Calculated properties

Within BEEF-vdW, WCoPt2 (100) (I4/mmm) (film thickness 7.5 Å) (remark: doubtful: it includes the strain energy of another functional's geometry) is found to have a specific surface energy of 2.44 J m⁻².

Ga3AlBAs5 (010) (Cm) (film thickness 7.7 Å) was studied in PBEsol+D3(BJ) (remark: doubtful: it includes the strain energy of another functional's geometry), where its specific surface energy equals 0.99 J m⁻².

YZr2N3 (001) (I4/mmm) (film thickness 7.0 Å) was studied in LDA (remark: doubtful: it includes the strain energy of another functional's geometry), where its specific surface energy equals 1.99 J m⁻².

Au4Cu4Sn (001) (I4/m) (film thickness 4.3 Å) was studied in vdW-DF2 (remark: doubtful: it includes the strain energy of another functional's geometry), where its specific surface energy equals 0.30 J m⁻².

Within r²SCAN+SOC, the (100) surface of LaIr2SnSb (P4/nmm) (6.6 Å film) (remark: doubtful: the cell's symmetry or starting geometry may have kept it from a lower structure) is found to have a specific surface energy of 1.19 J m⁻².

Within PBEsol, the (001) surface of MgLa2 (Cmcm) (11.4 Å film) (remark: doubtful: the cells may differ in a second way, such as a distortion that only some of them made, so their differences needn't come from the stated change) is found to have a specific surface energy of 0.83 J m⁻².

Within HSE06, platinum disulfide (001) (Fd-3m) (film thickness 10.0 Å) (remark: doubtful: it includes the strain energy of another functional's geometry) is found to have a specific surface energy of 0.91 J m⁻².

Within rVV10, UIr2Si2 (100) (P4/nmm) (film thickness 4.1 Å) (remark: not the ground state; doubtful: it includes the strain energy of another functional's geometry) is found to have a specific surface energy of 1.88 J m⁻².

Sc3Cu2Al (101) (P4/mmm) (film thickness 6.1 Å) was studied in PBEsol, where its specific surface energy equals 1.71 J m⁻².

PdIn2 (100) (I4/mcm) (film thickness 9.8 Å) was studied in PBEsol, where its specific surface energy equals 0.95 J m⁻².

Within HSE06, the (110) surface of Mg3Y4Ru2 (P2/m) (13.6 Å film) (remark: doubtful: it includes the strain energy of another functional's geometry) is found to have a specific surface energy of 1.18 J m⁻².

RbMnVCl6 (11-20) (P312) (film thickness 12.6 Å) was studied in r²SCAN+rVV10 (remark: doubtful: it includes the strain energy of another functional's geometry), where its specific surface energy equals 0.20 J m⁻².

Within HSE06, BeCd2O3 (110) (Cmc21) (film thickness 10.0 Å) is found to have a specific surface energy of 1.79 J m⁻².

Within HISS, Nb5VW4 (101) (P4/mmm) (film thickness 12.5 Å) (remark: doubtful: it includes the strain energy of another functional's geometry) is found to have a specific surface energy of 3.41 J m⁻².

Within PBEsol, Cr2Mn (0001) (P-3m1) (film thickness 12.2 Å) (remark: doubtful) is found to have a specific surface energy of 3.62 J m⁻².

Tl3ClBr2 (001) (Immm) (film thickness 13.7 Å) was studied in PET-OMAD-S (machine-learned potential), where its specific surface energy equals 0.15 J m⁻².

Within PBEsol, La5As4Bi (110) (I4/mmm) (film thickness 9.3 Å) is found to have a specific surface energy of 0.60 J m⁻².

Within r²SCAN+D3(BJ), Y2Pt4InGa (10-10) (P-3m1) (film thickness 3.8 Å) is found to have a specific surface energy of 2.07 J m⁻².

Within PBEsol, RuPt5Pd4 (110) (P4/mmm) (film thickness 3.9 Å) is found to have a specific surface energy of 2.26 J m⁻².

Within r²SCAN+SOC, Ba2SrMg (110) (P4/mmm) (film thickness 12.2 Å) is found to have a specific surface energy of 0.38 J m⁻².

Within PBEsol, MgRh4Zn3 (11-20) (R-3m) (film thickness 10.6 Å) is found to have a specific surface energy of 1.92 J m⁻².

MnRh2Al (110) (Fm-3m) (film thickness 4.2 Å) was studied in LDA (remark: doubtful: it includes the strain energy of another functional's geometry), where its specific surface energy equals 2.61 J m⁻².

Within PET-OMat-S (machine-learned potential), NiNbGe2 (100) (P4/nmm) (film thickness 11.0 Å) is found to have a specific surface energy of 1.67 J m⁻².

Within PET-OMat-S (machine-learned potential), Fe3GaAl (10-11) (R-3m) (film thickness 8.3 Å) is found to have a specific surface energy of 1.73 J m⁻².